First-principles data

Formula, Space group, System, Method, Mean fractional linewidth ⟨Γ/ω⟩ at room temperature from the r2SCAN+U phonon Boltzmann equation [%], "Coherence fraction κ_C/κ_L at room temperature (r2SCAN+U, BTE) [%]"
CuPt2TiO7, P-1, temperature: 300, Boltzmann equation in r²SCAN+U, 1.20, 3.00